With LAK, we obtain for InGaScAl3N6 (Cm) (remark: doubtful: it includes the strain energy of another functional's geometry) a ΔH$_f$ of -1.2 eV/atom.